Calculated properties

crystal	symmetry	system	theory	remark	frequency of the lowest Γ-point optical mode (negative values denote imaginary frequencies) [cm-1]
Au4Ni	I4/mmm	-	PET-OMat-S (machine-learned potential)	-	52.69
ZnIn2PbAs4	I-42m	-	r²SCAN	-	52.41
Cd2 O8 Ru3	C2/m	-	r²SCAN	doubtful: the run may have ended in a false, metastable or unconverged electronic or spin state	-660.5
As2 Au1 Si4	C2/m	-	PET-OMat-S (machine-learned potential)	-	83.36
C2H9N4O4As	Cc	pressure: 1.5 GPa	r2SCAN+D3(BJ)	-	41.66
Sr2SbTaO6	R-3	at 6 GPa	GGA-PBEsol	-	-63.35
Ag3 Au5 Zr4	I4mm	-	MACE-MPA-0 (machine-learned potential)	-	28.86
Pd3 Pt3 Si8	P2/m	-	PET-OMat-S (machine-learned potential)	-	11.12
Cu1 P2 U1	P4/nmm	-	r²SCAN	doubtful	68.17
Au1 V1 Zr2	P4/mmm	-	MACE-MPA-0 (machine-learned potential)	-	85.44
C2 P13	R-3m	-	PET-MAD-S 1.6 (machine-learned potential)	-	-187.4
Am1 Cl2	P21/c	-	GGA-PBEsol	-	42.61